compound; system; method; remark; calculated mean energy of the minority-spin Sn s level in the gap (above the valence band edge) [eV]; calculated bottom of the minority-spin Sn s level in the gap (above the valence band edge) [eV]; calculated top of the minority-spin Sn s level in the gap (above the valence band edge) [eV]; filling of the minority-spin Sn s level in the gap [%]; share on Sn of the minority-spin Sn s level in the gap [%]
heavily Sn-doped AlN (P6₃mc) at a doping level of 6.7×10²⁰ cm⁻³ (1.39% of Al replaced); periodic array of neutral dopants, at the undoped r2SCAN lattice, no spin-orbit coupling; LAK on r2SCAN geometries; not checked against measurements; 4.97; 4.79; 5.03; 0.0; 32